DFT results

compound & space group & system & functional & remark & result \\
\hline
Ti2P & P-62m & neutral Ti vacancy (11-fold site), 27-atom cell, P-rich & DFT (LDA) & doubtful: it includes the strain energy of another functional's geometry & formation energy 1.02 eV \\
NbVO₄ & F222, no. 22 & - & DFT-PBEsol & - & near-Fermi-level density of states (DOS, window half-width ≈ 0.4 eV) 0.536 states/eV per atom; DOS spin polarization near EF 88.14 %; maximum local spin moment 1.647 μ_B \\
NiPdCo₂(11-20) slab & R-3m, no. 166 & 5.1 Å thin film & EAM (force field) & - & specific surface energy 1.95 J m-2 \\
In₂Sc₆CN & Fm-3m, no. 225 & Pb-for-In substitution, substituted fraction x = 1/8 & DFT-r2SCAN & - & substitutional energy 0.07 eV \\